First-principles data

LaNiP (I41md) was studied in r2SCAN, where its net moment equals 0.0 μB per atom.
cryolite (AlF6Na3) was studied in r2SCAN, where its net moment equals 0.0 μB per atom.
Within PBE, Mg2Th (Fd-3m, cubic) is found to have a net moment of 0.0 μB per atom.
GaMg2O6Sb (R3, rhombohedral) was studied in r2SCAN, where its net moment equals 0.0 μB per atom.
CsP2Ru2 (I4/mmm, tetragonal) was studied in r2SCAN+rVV10, where its net moment equals 0.0 μB per atom.
Within PBE, As4Cu5Mg3 (Pm, monoclinic) is found to have a net moment of 0.0 μB per atom.
Cs4ICl3 (Im-3m) was studied in r2SCAN+rVV10, where its net moment equals 0.0 μB per atom.
OsTaTe4 (Pmn21, orthorhombic) was studied in r2SCAN+rVV10, where its net moment equals 0.0 μB per atom.
Within r2SCAN+rVV10, ORb2 (P-3m1, trigonal) is found to have a net moment of 0.0 μB per atom.
Within r2SCAN, Hf5Pt19 (P-62m) is found to have a net moment of 0.0 μB per atom.
Within PBE, LiPbPd2 (Fm-3m, cubic) is found to have a net moment of 0.0 μB per atom.
KLaO6Ti2 (Cmcm, orthorhombic) was studied in r2SCAN, where its net moment equals 0.0 μB per atom.
Within r2SCAN, AlReSi (I41/amd, tetragonal) is found to have a net moment of 0.0 μB per atom.
Ga2O8TeZr (P2, monoclinic) was studied in r2SCAN, where its net moment equals 0.0 μB per atom.
AuPt (R-3m, rhombohedral) was studied in r2SCAN+rVV10, where its net moment equals 0.0 μB per atom.
Ca3Se7Sn4 (R-3m, rhombohedral) was studied in r2SCAN+rVV10, where its net moment equals 0.0 μB per atom.